Compound & Space group & Functional & Energy of formation [eV per atom] \\
\hline
AlGaTe$_{3}$ & Cc & r2SCAN & -0.47 \\